{"formula": "cesium rubidium rhodium oxide Cs2Rb2RhO4", "sg": "Cm", "xc": "WC", "total magnetic moment per atom [μ_B/atom]": 0.33}
{"formula": "intermetallic VFe2Pt3", "case": "(110)-oriented film, ~8 Å slab cut parallel to {110} of the tetragonal parent structure, with Os occupying the outermost Fe sites", "xc": "DFT-PBEsol", "remark": "doubtful", "total magnetic moment per atom [μ_B/atom]": 0.42}
{"formula": "AsFe4O11P", "sg": "P1", "xc": "TM", "remark": "not the ground state", "total magnetic moment per atom [μ_B/atom]": 1.06}
{"formula": "intermetallic CoPdNi4", "sg": "P3m1", "xc": "AM05", "total magnetic moment per atom [μ_B/atom]": 0.75}
{"formula": "V3S4 (trivanadium tetrasulfide)", "sg": "C2/m", "xc": "DFT-PBEsol", "total magnetic moment per atom [μ_B/atom]": 0.26}
{"formula": "RbVBr3", "sg": "P63/mmc", "case": "(10-10) surface, 19.0 Å film", "xc": "hybrid DFT (HSE06)", "total magnetic moment per atom [μ_B/atom]": 0.60}
{"formula": "CdCo2Li4MgN4", "sg": "Pm", "xc": "DFT-PBEsol", "remark": "not the ground state; doubtful: it relaxed to a cell whose proportions differ from the given one's by over 8%", "total magnetic moment per atom [μ_B/atom]": 0.36}
{"formula": "trirutile O6V2W(001) slab", "case": "thickness t = 8.6 Å", "xc": "DFT-PBEsol", "total magnetic moment per atom [μ_B/atom]": 0.44}
{"formula": "intermetallic Co3CuNi", "sg": "Cm", "xc": "r2SCAN+rVV10", "total magnetic moment per atom [μ_B/atom]": 1.24}
{"formula": "intermetallic IrCo2Pt(11-20) slab", "sg": "R-3m", "case": "thickness t = 13.2 Å", "xc": "DFT-PBEsol", "total magnetic moment per atom [μ_B/atom]": 1.02}
{"formula": "intermetallic MgPt4Ni4", "sg": "I4/mmm", "xc": "vdW-DF2", "total magnetic moment per atom [μ_B/atom]": 0.28}
{"formula": "Pr2CuO4", "sg": "I4/mmm", "xc": "PBEsol+SOC", "total magnetic moment per atom [μ_B/atom]": 0.49}
{"formula": "intermetallic Pu2Pt", "sg": "Pnma", "xc": "optPBE-vdW", "total magnetic moment per atom [μ_B/atom]": 3.84}
{"formula": "Ir2Co3Ag", "sg": "P3m1", "case": "(11-20) surface, 5.3 Å film", "xc": "DFT-PBEsol", "total magnetic moment per atom [μ_B/atom]": 1.05}
{"formula": "Co2GeSiV", "sg": "Cmcm", "xc": "PBEsol+SOC", "total magnetic moment per atom [μ_B/atom]": 0.17}
{"formula": "Cu4FeS3Se", "sg": "Cm", "xc": "DFT-PBEsol", "total magnetic moment per atom [μ_B/atom]": 0.44}
{"formula": "In2CrTeO8", "sg": "Cmmm", "case": "(010) surface, 3.4 Å film", "xc": "r2SCAN+rVV10", "total magnetic moment per atom [μ_B/atom]": 0.17}
{"formula": "Cs2NaTiBr6", "case": "(110) film, about 8 Å thick", "xc": "DFT-PBEsol", "total magnetic moment per atom [μ_B/atom]": 0.10}
{"formula": "intermetallic Nb2RuCo3(10-10) slab", "sg": "P63/mmc", "case": "thickness t = 4.1 Å", "xc": "DFT-PBEsol", "total magnetic moment per atom [μ_B/atom]": 0.14}
{"formula": "intermetallic Hf2ZrCo3", "sg": "P4/mmm", "xc": "hybrid DFT (HSE06)", "remark": "doubtful", "total magnetic moment per atom [μ_B/atom]": 0.48}
{"formula": "half-Heusler AuErSn", "sg": "F-43m", "xc": "DFT-PBEsol", "total magnetic moment per atom [μ_B/atom]": 0.89}
{"formula": "BaEr2NiO5", "sg": "Immm", "xc": "DFT-PBEsol", "total magnetic moment per atom [μ_B/atom]": 0.79}
{"formula": "intermetallic YCo2In", "sg": "Pmma", "xc": "DFT-PBEsol", "total magnetic moment per atom [μ_B/atom]": 0.55}
{"formula": "intermetallic Hf3Ru2Pd", "case": "(101)-oriented film, ≈12-Å-thick layer, film plane {310} in the underlying cubic frame, outermost Ru exchanged for Co", "xc": "DFT (r2SCAN)", "total magnetic moment per atom [μ_B/atom]": 0.14}